r2SCAN+D3(BJ) predicts that aluminium phosphide (AlP) (space group No. 187) has a formation enthalpy of -0.2 eV atom⁻¹. In experiments on AlP (F-43m), the formation enthalpy is -39.3 kcal/mol (298 K).